BeCuAuSiSe4 in No. 82 by r²SCANh (remark: doubtful: the cell and its end members may not have kept one structure) → energy of mixing from BeCu2SiSe4 and BeAu2SiSe4 in the I-42m structure 6.451 meV/atom